{"compound": "Ti3SrBa2O9", "space_group": "Pmm2, #25", "system": "+1% uniaxial strain along [010]", "method": "r2SCAN", "strain energy per atom [meV per atom]": 0.911, "uniaxial stress (tension positive) [GPa]": 2.299}
{"compound": "In6As3SbP2", "space_group": "P31m", "system": "-3% uniaxial strain along [0001]", "method": "PBEsol", "strain energy per atom [meV per atom]": 7.445, "uniaxial stress (tension positive) [GPa]": -2.804}
{"compound": "ordered BaZr0.5Ti0.5O3", "space_group": "P4/mmm, #123", "system": "+1.5% uniaxial strain along [110], other dimensions held", "method": "rigid-ion Morse (force field)", "strain energy per atom [meV per atom]": 2.828, "uniaxial stress (tension positive) [GPa]": 4.291}
{"compound": "orthorhombic dibarium silicate", "system": "+1.5% biaxial strain in the (010) plane, other dimensions held", "method": "rigid-ion Morse (force field)", "strain energy per atom [meV per atom]": 3.569, "average in-plane normal stress (+ tensile, − compressive) [GPa]": 2.207}
{"compound": "ZnSnPAs", "space_group": "I212121", "system": "+0.75% uniaxial strain along [001]", "method": "SevenNet-l3i5 (machine-learned potential)", "strain energy per atom [meV per atom]": 0.215, "uniaxial stress (tension positive) [GPa]": 0.374}
{"compound": "Si2GeSn", "space_group": "P-4m2", "system": "+1.5% biaxial strain in the (001) plane", "method": "LDA", "strain energy per atom [meV per atom]": 3.938, "average in-plane normal stress (+ tensile, − compressive) [GPa]": 1.750}
{"compound": "indium(II) sulfide", "system": "two-dimensional (2D) nanosheet, +1.5% uniaxial strain in its plane, at right angles to a shortest lattice vector", "method": "rev-vdW-DF2", "strain energy per atom [meV per atom]": 1.236, "uniaxial stress (tension positive) [N/m]": 0.800}
{"compound": "cubic strontium titanium trioxide", "system": "+1.6% uniaxial strain along [111]", "method": "PBE", "strain energy per atom [meV per atom]": 2.356, "uniaxial stress (tension positive) [GPa]": 4.191}
{"compound": "niobium hemicarbide", "space_group": "P-3m1, #164", "system": "+1.5% uniaxial strain along [11-20], other dimensions held", "method": "PET-OMAD-S (machine-learned potential)", "strain energy per atom [meV per atom]": 3.263, "uniaxial stress (tension positive) [GPa]": 4.978}
{"compound": "tetragonal Nb4N3", "system": "-0.75% biaxial strain in the (110) plane", "method": "PET-OMat-S (machine-learned potential)", "strain energy per atom [meV per atom]": 1.810, "average in-plane normal stress (+ tensile, − compressive) [GPa]": -3.284}
{"compound": "ordered InTe0.5Se0.5", "system": "two-dimensional (2D) nanosheet, +2% uniaxial strain in its plane, at right angles to a shortest lattice vector, other dimensions held", "method": "LDA", "strain energy per atom [meV per atom]": 2.215, "uniaxial stress (tension positive) [N/m]": 1.018}
{"compound": "PdCo", "space_group": "C2/m, #12", "system": "-1% biaxial strain in the (100) plane", "method": "PET-OMat-S (machine-learned potential)", "strain energy per atom [meV per atom]": 2.161, "average in-plane normal stress (+ tensile, − compressive) [GPa]": -2.671}